DFT results

According to DFT-r2SCAN, a (112)-oriented MgBe₇Si₈P₁₆ surface [#81] has a specific surface energy of 1.16 J m-2.

According to DFT (LDA), the (112) facet of Ti₂Ni₄Pd₅Al intermetallic [#123] (spin-restricted) has a specific surface energy of 2.44 J m-2.

According to DFT-r2SCAN, the (11-1) facet of cadmium palladium telluride Cd₁₅PdTe₁₅ [#7] (remark: perhaps lowered by a distortion) has a specific surface energy of 0.32 J m-2.

According to DFT-r2SCAN, a (10-17)-oriented ordered Mg₆.₅Zn₆.₅InTe₇Se₇ surface [#146] (remark: may be polar) has a specific surface energy of 0.51 J m-2.

According to DFT-r2SCAN, the (001) facet of HfZr₂Ni₂ intermetallic [#12] (spin-restricted) has a specific surface energy of 1.66 J m-2.

At the r²SCAN+rVV10 level, a (001)-oriented KHTe₂O₆F₂ surface [#1] shows a specific surface energy of 0.37 J m-2.

According to DFT-r2SCAN, the (11-1) facet of yttrium palladium indium oxide Y₈PdIn₇O₂₄ [#2] has a specific surface energy of 1.26 J m-2.

At the DFT-r2SCAN level, the (100) surface of Y2Zn4HfO4S5 [P-4m2] shows a specific surface energy of 1.03 J m-2.